{"compound": "Na3Cr3USe8", "space_group": "R-3m", "method": "DFT (r2SCAN)", "theoretical bandgap [eV]": 0.34}
{"compound": "Cd2SnGeP4", "space_group": "I-4", "method": "DFT (r2SCAN)", "hole effective mass in the ab plane [m_0]": 0.50, "effective mass of holes in the c direction [m_0]": 0.32}
{"compound": "IrSeBr", "space_group": "P3m1", "method": "r2SCAN+rVV10", "energy above hull (E_hull) [meV per atom]": 54, "cohesive energy [eV per atom]": 4.26, "ρ [g/cm3]": 8.60, "DFT+SOC formation energy [eV per atom]": -0.319}
{"compound": "Tb3Cu4Si4", "space_group": "Immm", "method": "DFT (r2SCAN)", "remark": "metallic, and in good metals electrons carry most of the heat", "κel at 300 K from the Wiedemann–Franz relation [W m-1 K-1]": 35, "Pugh ratio (K/G)": 1.41, "longitudinal elastic wave velocity (vl) [km/s]": 5.43, "sound velocity vT (shear mode) [km/s]": 3.28, "average sound velocity [km/s]": 3.62, "TD [K]": 421, "lower limit of lattice thermal conductivity [W m-1 K-1]": 1.0}